We ran HSE06 on r²SCAN geometries on an In atom (neighbours O at 2.15, 2.18, 2.20, 2.20, 2.28 and 2.32 Å; nearest metal In at 3.18 Å; 3.63 Å from the defect) at interstitial H (charge +1; as a hydroxyl; nearest metals In at 2.5 Å, In at 2.6 Å, In at 2.6 Å, In at 2.9 Å and In at 3.1 Å) in amorphous mixed oxide of indium, gallium and zinc in the atomic proportions 10:1:1 (remark: such values missed their lab check, which had only other elements; a learned potential made the glass; the sign means little, as η is near 1) and found that its nuclear quadrupole interaction constant C_Q(¹¹⁵In) is -114 MHz and its quadrupolar asymmetry parameter η_Q is 0.96.

When wurtzite Al0.67Sc0.33N with Ga on 16.7% of the cation sites ((0001) film at 0% biaxial strain, one quasi-random Al24Sc16Ga8N48 cell) is calculated with r2SCAN meta-GGA (remark: the same calculation in r2SCAN+rVV10 missed its lab check), the ε∞ (E ⊥ c) is 5.14 and the optical dielectric constant along the c-axis is 5.37.

We ran RPBE//rev-vdW-DF2 on the reaction Si(CH3)(OC(CF3)(CHC(CF3)(O)))* → hfac* + SiCH3* on Ir(111) (hfac: hexafluoroacetylacetonate) and found that its activation energy from the adsorbed reactant is 0.30 eV.

When an isolated neutral Ar–Kr atom pair (lowest electronic state found, classical scattering, repulsive part of the potential, vs. center-of-mass energy) is calculated with scalar-relativistic LDA (remark: the same calculation in r2SCAN missed its lab check on noble gases' repulsion below 80 eV), the elastic momentum-transfer cross section Q_m at 100 eV is 4.35 Å², the elastic momentum-transfer cross section Q_m at 300 eV is 2.47 Å², the elastic momentum-transfer cross section Q_m at 1000 eV is 1.17 Å² and the elastic momentum-transfer cross section Q_m at 3000 eV is 0.559 Å².

When an In atom (bonded to 6 O at 2.07 to 2.52 Å) in non-crystalline In-Ga oxide of metal composition In:Ga = 3:1 (non-defective cell, melt-quench realization 2) is calculated with LAK on r²SCAN geometries (remark: such values missed their lab check, which had only other elements; a learned potential made the glass; the sign means little, as η is near 1), the nuclear quadrupole interaction constant C_Q(¹¹⁵In) is -286 MHz.

We ran r²SCAN ΔSCF on HSE06 geometries on an Al atom (bonded to 5 O at 1.79 to 1.91 Å; 5.3 Å into the amorphous Al2O3 from the interface) in a stack of Al2O3/In-terminated InAs(001) (remark: atoms' shifts narrowly missed their lab check; one small model of the interface; the frozen core made Al's shifts 12% off in test molecules) and found that its Al 2p XPS peak shift towards higher binding energy from the average position inside the amorphous Al2O3 is 0.09 eV.

We ran HSE06 on r²SCAN geometries on a Ga atom (neighbours O at 1.85, 1.85, 1.85 and 1.87 Å; nearest metal Ga at 2.73 Å; 4.3 Å from the defect) at an O vacancy (charge +1; the missing O was bonded to 1 Ga and 3 Zn; nearest metals Ga at 2.0 Å, Zn at 2.2 Å, Zn at 2.3 Å, Zn at 2.7 Å and Zn at 3.3 Å) in non-crystalline Ga-Zn oxide of metal composition Ga:Zn = 1:2 (remark: a learned potential made the glass; this form is never the stable one in HSE06) and found that its s-orbital spin population in the atom's PAW sphere is 0.003 electrons, its atomic p spin population (PAW sphere) is -0.001 electrons and its atomic d spin population ρ_d within the PAW radius is 0.002 electrons.

When the reaction Al(N(CH3)2)Br2* → Al(N(CH3)2)Br* + Br* on Al-terminated γ-TiAl(110) is calculated with optB88-vdW//rev-vdW-DF2 (remark: the same calculation in rev-vdW-DF2 missed its lab check), the activation energy from the adsorbed reactant is 0.15 eV and the transition-state energy referenced to the vapour-phase reactant is -2.38 eV.

We ran harmonic transition-state theory on rev-vdW-DF2 on the decomposition of surface-bound CH3C(CH2)(CH3)N to surface-bound CH3C(CH3)N and CH2 on silicon-terminated TaSi2(10-12) (remark: this method missed its lab check on barriers; the surface itself rearranges; the barrier may be far too high, as the path may not begin at the reactant's lowest pose) and found that its lg(k_rev/s⁻¹) at 300 °C, site-normalised, unit coverages is 3.0.

We ran LDA + Kubo-Greenwood on PBEsol geometries on randomly located hydrogen interstitial defects (H_i) in Cu (Fm-3m) (mean over directions with stationary atoms, 12.0 defects for every 100 sites of the host lattice) (remark: not checked against measurements) and found that its residual (zero-temperature) resistivity is 13.0 μΩ·cm and its ρ_res/c (c = defect concentration) is 1.1 μΩ cm per % of sites.

We ran harmonic transition-state theory on RPBE//rev-vdW-DF2 on the elementary step AlBr2Cl* → AlBrCl* + Br* at the Al/Sc-terminated (111) surface of Al3Sc and found that its log10 of the forward rate coefficient in s⁻¹ at 200 °C is 10.8, its log10 of the forward rate coefficient in s⁻¹ at 300 °C is 11.1, its log10 of the forward rate coefficient in s⁻¹ at 400 °C is 11.3, its lg(k_rev/s⁻¹) at 300 °C, site-normalised, unit coverages is 9.0 and its log10 of the reactive sticking coefficient at 300 °C is 0.0.

We ran RPBE//rev-vdW-DF2 on CH2CCH2 adsorbed on Si-terminated MnP-type RhSi(011) (axes b < a < c) (remark: the same calculation in rev-vdW-DF2 missed its lab check on binding energies) and found that its adsorption Gibbs free energy ΔG_ads(T, p) at T = 200 °C and p = 10 Pa, harmonic approximation is 0.46 eV, its adsorption Gibbs free energy ΔG_ads(T, p) at T = 300 °C and p = 10 Pa, harmonic approximation is 0.74 eV and its adsorption Gibbs free energy ΔG_ads(T, p) at T = 400 °C and p = 10 Pa, harmonic approximation is 1.02 eV.

When pentakis(dimethylamido)tantalum adsorbed on a full inhibitor layer of butanethiol (bound by BuSH → C4H9* + S* + ½ H2; 2.7 per nm²) on clean W(110) surface (lateral cell area: 1.48 nm²) is calculated with transition-state theory on r²SCAN+rVV10 (remark: not checked against measurements; with estimated vibrations), the Arrhenius activation energy of molecular desorption at 250 °C is 0.84 eV, the log10 of the pre-exponential for desorption of the adsorbed molecule without reaction, in s⁻¹, at 250 °C is 19.6, the log10 of the rate constant for non-dissociative desorption in s⁻¹ at 150 °C is 9.6, the log10 of the rate constant for non-dissociative desorption in s⁻¹ at 250 °C is 11.5 and the log10 of the rate constant for non-dissociative desorption in s⁻¹ at 350 °C is 12.8.

We ran r²SCAN+rVV10 on the reaction [C8H17S]* + MoO2Cl2 → Cl* + [C8H17S]MoO2Cl at a full inhibitor layer of 1-octanethiol (bound by OctSH + OH* → C8H17S* + H2O; 4.5 per nm²) on amorphous Al2O3 with 7.2 OH per nm² (1.11 nm² cell) (remark: not checked against measurements; one patch of a glass that a learned potential made; the slab has a lower form) and found that its reaction energy to the adsorbed products, relative to the separated reactants is -0.94 eV and its overall energy change of reaction from isolated reactants to isolated products is 0.26 eV.

When solid Zr(C11H19NSi)Cl2 (C11H19NSi has SMILES CC(C)(C)[N-][Si](C)(C)c1ccc[cH-]1) (hypothetical molecular crystal isostructural with the Ti analogue, space group P-1, 2 f.u. per primitive cell, ordered approximation to a disordered crystal) is calculated with r²SCAN-D4//rev-vdW-DF2 (remark: the same calculation in rev-vdW-DF2 missed its lab check on differences between like compounds), the energy of sublimation in the static-lattice approximation is 90.6 kJ mol⁻¹, the molar enthalpy of sublimation at T = 298 K, taken as the electronic sublimation energy minus 2RT is 85.7 kJ mol⁻¹ and the DFT-D4 dispersion term in the electronic sublimation energy is 58.5 kJ mol⁻¹.

We ran ωB97X-D3(BJ) on the metathesis reaction TiF4 + AlI3 → TiF3I + AlFI2 in the gas phase and found that its Ti–F bond distance (reacting bond, first reactant) is 1.74 angstrom, its Mayer bond index for the Ti-F bond that reacts in the first reactant is 0.98, its Hirshfeld stockholder charge of the first reactant's titanium atom is 0.84 e, its bond distance d(Al–I) (reactant 2, reacting bond) is 2.43 angstrom, its Al–I Mayer bond order in the second reactant (reacting bond) is 1.29 and its q(Al) (Hirshfeld, second reactant) is 0.35 e.